First-principles data

Within r2SCAN+U, BaLaNiO₄ [I4mm] is found to have a plasma frequency of 2.08 eV, a √⟨v_F²⟩ of 4.36 ×10⁵ m/s, an electrical resistivity times electron MFP of 50.2 ×10⁻¹⁶ Ω m², a smallest intraband plasma frequency of 0.64 eV, a highest plasma frequency ω_p in any direction of 2.51 eV and a resistivity–mean free path product along the best axis of 34.6 ×10⁻¹⁶ Ω m².
Within r2SCAN, TaWB [Cmcm] is found to have a CIE L* of 77, a color coordinate a* of 1, a CIELAB yellow-blue coordinate b* of 2 and a CIE 1976 a,b chroma of 2.